Calculated properties

## orthorhombic nickel monosilicide (111)/monoclinic lithium orthotantalate (001) interface
r2SCAN+rVV10 results
remark: this method failed a lab check: work of separation
work of separation: 1.28 J/m²

## P63/mmc InGaO3(11-20) on Pnnm FeSe2(101)
r2SCAN+rVV10 results
work of separation: 0.789 J/m²
shortest distance across: 2.41 Å
interface dipole: 0.203 eV

## tungsten(110) on a lanthanum aluminate (11−20) (rhombohedral perovskite type) substrate
r2SCAN+rVV10 results
remark: this method failed a lab check: a work of adhesion's change between two substrates
work of separation: 1.76 J/m²
work of adhesion (at most twice the metal's surface energy): 1.76 J/m²
contact angle: 123 degrees

## cubic ruthenium aluminide (110)/hexagonal tantalum disilicide (0001) interface, lattice match 2
r2SCAN+rVV10 results
work of separation: 4.95 J/m²
shortest distance across: 2.31 Å
contact potential: 0.602 eV

## chromium(110) on a strontium oxide (001) (rock salt type) substrate
r2SCAN+rVV10 results
remark: this method failed a lab check: a work of adhesion's change between two substrates
work of separation: 1.18 J/m²
work of adhesion (at most twice the metal's surface energy): 1.18 J/m²
contact angle: 129 degrees

## orthorhombic YGe(001)/rhombohedral Ca<sub>2</sub>PI(0001) interface
r2SCAN+rVV10 results
remark: this method failed a lab check: work of separation
work of separation: 0.369 J/m²

## P63/mmc Os(10-11) on Fm-3m Cu(100), fit 4
r2SCAN+rVV10 results
work of separation: 4.58 J/m²
shortest distance across: 2.53 Å
contact potential: 0.838 eV

## I4/mmm TiGa3(112) on I41/a CaMoO4(001)
r2SCAN+rVV10 results
remark: this method failed a lab check: work of separation
work of separation: 1.10 J/m²

## cubic aluminum phosphide (110)/cubic iron disulfide (100) interface, lattice match 2
r2SCAN+rVV10 results
work of separation: 1.20 J/m²
shortest distance across: 2.32 Å
interface dipole: 0.301 eV

## F-43m BeSe(110) on P2/c GdTaO4(001)
r2SCAN+rVV10 results
work of separation: 1.15 J/m²
shortest distance across: 1.50 Å
interface dipole: 0.455 eV

## monoclinic zirconium trisulfide (001)/cubic barium stannate (110) interface
r2SCAN+rVV10 results
work of separation: 0.335 J/m²
shortest distance across: 2.73 Å
interface dipole: -0.135 eV

## cubic niobium nitride (100)/cubic thorium dioxide (110) interface
r2SCAN+rVV10 results
remark: this method failed a lab check: work of separation
work of separation: 1.21 J/m²

## Pm-3m YMg(110) on R-3m PdCoO2(01-12)
r2SCAN+rVV10 results
work of separation: 3.51 J/m²
shortest distance across: 1.93 Å
contact potential: -1.27 eV

## hexagonal zirconium(0001)/tetragonal Ba<sub>2</sub>OTe(001) interface, lattice match 2
r2SCAN+rVV10 results
remark: this method failed a lab check: work of separation
work of separation: 0.849 J/m²

## trigonal tellurium(10-10)/triclinic HZO(110) [baddeleyite (110)] interface
r2SCAN+rVV10 results
work of separation: 0.447 J/m²
shortest distance across: 2.70 Å
interface dipole: 0.123 eV

## rhombohedral diyttrium carbide (0001)/cubic lithium oxide (111) interface
r2SCAN+rVV10 results
remark: this method failed a lab check: work of separation
work of separation: 0.235 J/m²

## tetragonal tungsten disilicide (001)/tungsten(110) (Im-3m) interface, lattice match 3
r2SCAN+rVV10 results
work of separation: 5.07 J/m²
shortest distance across: 2.45 Å
contact potential: -0.341 eV

## gold(001) on a zinc oxide (10−10) (wurtzite type) substrate
r2SCAN+rVV10 results
remark: this method failed a lab check: a work of adhesion's change between two substrates
work of separation: 1.26 J/m²
work of adhesion (at most twice the metal's surface energy): 1.26 J/m²
contact angle: 95.6 degrees

## hexagonal ruthenium(10-10)/hexagonal tungsten carbide (10-10) interface
r2SCAN+rVV10 results
work of separation: 5.54 J/m²
shortest distance across: 1.90 Å
contact potential: -0.722 eV

## titanium dioxide (112) (I4<sub>1</sub>/amd)/tetragonal MgAs<sub>4</sub>(100) interface
r2SCAN+rVV10 results
work of separation: 0.533 J/m²
shortest distance across: 1.97 Å
interface dipole: 0.754 eV

## orthorhombic Ru<sub>2</sub>Si(010)/tetragonal Hf<sub>3</sub>Te<sub>2</sub>(001) interface
r2SCAN+rVV10 results
work of separation: 1.25 J/m²
shortest distance across: 2.61 Å
contact potential: 0.839 eV

## cubic NiMnSb(110)/tetragonal copper aluminum diselenide (101) interface
r2SCAN+rVV10 results
remark: this method failed a lab check: work of separation
work of separation: 1.00 J/m²

## Pnma Ca2Ge(001) on P-3m1 SrMg2As2(10-11)
r2SCAN+rVV10 results
work of separation: 0.930 J/m²
shortest distance across: 2.65 Å
interface dipole: 0.00806 eV

## cubic LuMg(100)/rhombohedral gallium oxide (01-12) interface
r2SCAN+rVV10 results
remark: this method failed a lab check: work of separation
work of separation: 3.90 J/m²

## cubic aluminum antimonide (110)/orthorhombic barium cerate (010) interface, lattice match 4
r2SCAN+rVV10 results
work of separation: 0.948 J/m²
shortest distance across: 1.76 Å
interface dipole: 2.61 eV

## cubic rhodium silicide (111)/hexagonal tungsten diselenide (0001) interface
r2SCAN+rVV10 results
remark: this method failed a lab check: work of separation
work of separation: 1.12 J/m²

## cubic TmIn<sub>3</sub>(111)/hexagonal boron nitride (0001) interface
r2SCAN+rVV10 results
remark: this method failed a lab check: work of separation
work of separation: 0.336 J/m²

## cubic calcium(100)/hexagonal tungsten disulfide (0001) interface
r2SCAN+rVV10 results
remark: this method failed a lab check: work of separation
work of separation: 0.996 J/m²

## tungsten(110) (Im-3m)/cubic TmTl(110) interface
r2SCAN+rVV10 results
work of separation: 3.41 J/m²
shortest distance across: 2.91 Å
contact potential: 1.02 eV

## orthorhombic silicon disulfide (010)/cubic SrN<sub>2</sub>O<sub>6</sub>(100) interface
r2SCAN+rVV10 results
work of separation: 0.154 J/m²
shortest distance across: 3.14 Å
interface dipole: -0.0753 eV

## P3121 Te(10-10) on P63/mmc Al5C3N(0001)
r2SCAN+rVV10 results
work of separation: 0.417 J/m²
shortest distance across: 2.89 Å
interface dipole: 0.169 eV

## P-6m2 InSe(0001) on Fm-3m Li2Te(111)
r2SCAN+rVV10 results
work of separation: 0.229 J/m²
shortest distance across: 3.03 Å
interface dipole: 0.125 eV